Calculated properties

* a-In–Ga–Zn–O with cation ratio In:Ga:Zn = 2:1:1, O atom (neighbours In at 2.15 Å (which has 5 O), In at 2.17 Å (6 O), In at 2.18 Å (6 O), In at 2.45 Å (6 O)), pristine structure from quench run 4, 1 eV line broadening, absolute energy scale set by the measured peak of ZnO: r2SCAN with half a core hole (remark: such values missed their lab check; a learned potential made the glass) photon energy at which the O K-edge absorption cross section first reaches 0.25 Mb 531.36 eV, O K-edge absorption centroid position in the 528–548 eV window 538.51 eV, O K-edge XANES peak energy (peak 1 of 3) 533.0 eV, O K-edge photoabsorption peak location (no. 2 of 3) 538.4 eV, O K-edge absorption peak energy (3rd of 3 peaks) 542.7 eV
* SiO2(101) (α-cristobalite) with a surface hydroxyl density of 4.9 nm⁻² in the form of single silanols, etch step (*O)3Si(OH) + HCl(g) → (*O)2SiCl(OH) + *OH (HCl breaking the Si-O back bond), 1.63 nm^2 surface supercell: ωB97M-V//r2SCAN+rVV10 (remark: not checked against measurements) binding energy of the reactant on the surface before reaction (negative if bound) -0.33 eV, energy of the product relative to the separated reactants 0.86 eV, lowest reaction energy found among the sites, separated reactants to product 0.04 eV